Simulation summary

r²SCAN predicts that a (01-12) slab of AlN (aluminum nitride) [No. 186] (wurtzite phase, slab thickness 18.3 Å, stepped cut, in-plane cell vectors of 6.21 and 7.96 Å at 67° to each other, Al at a depth of 1.27 Å from the outermost atom on one face) (remark: may depend on the slab's thickness) has a net Bader charge of 2.37 e and a minimum Al-N distance of 1.756 Å.